Simulation summary

Formula  System  Method  Remark  Result
interstitial H in non-crystalline InGaZnO4  Fermi level at the conduction band minimum, against ½H2  r²SCAN  a learned potential made the glass; not checked against measurements; some of its traps are shallow in r2SCAN, and may ionise in a larger cell  standard deviation of the formation energy over sites, charge state -1 0.34 eV
Cl on O's site in amorphous In-Ga oxide (In:Ga = 1:5)  at an O site originally bonded to Ga at 1.89 Å, Ga at 1.93 Å, Ga at 2.06 Å, Ga at 2.28 Å  r²SCAN  a learned potential made the glass; not checked against measurements; one site in one model; includes a lasting rearrangement of the glass; a lower form of another sort isn't counted  reaction energy Er for occupying the vacant O site from ½Cl2 (charge state going from 0 to +1, electron chemical potential at the CBM, negative if downhill) -2.18 eV; reaction energy Er for occupying the vacant O site from ½Cl2 (charge state going from +2 to +1, electron chemical potential at the CBM, negative if downhill) -1.49 eV